Formula, Case, Functional, Remark, Result
α-cristobalite SiO2(101) with 4.9 single silanols per nm², "reaction O-Cu(dmap)* + HCOOH → O-Cu(O2CH)* + Hdmap (co-reactant's ligand exchange; following O-H* + Cu(dmap)2 → O-Cu(dmap)* + Hdmap; the grafted Cu is bonded to one O and one OH of the surface; dmap = 1-dimethylamino-2-propoxo), 1.63 nm² cell", RPBE//r2SCAN+rVV10, r2SCAN+rVV10 missed its lab check on barriers; a barrierless path may exist; the reference surface relaxed to a lower form, E_a (relative to the adsorbed state) 0.16 eV; TS energy vs. separated reactants -0.19 eV
AlN(0001) that is otherwise H-covered, "reaction B(C2H5)3(g) + NH2* → NH(B(C2H5)2)* + C2H6(g) (exchange with a surface group; the two bonds swap partners) at a surface Al atom, H on three top atoms in four, a neighbouring Al bears H, 1.00 nm² cell", RPBE//r2SCAN+rVV10, not checked against measurements; the surface rearranged as it relaxed, forward barrier from the adsorbed state 1.39 eV; energy of the transition state with respect to the infinitely separated reactants 1.98 eV; reverse barrier from the adsorbed products 2.57 eV; overall energy barrier including desorption (largest rise from any state to a subsequent one) 1.98 eV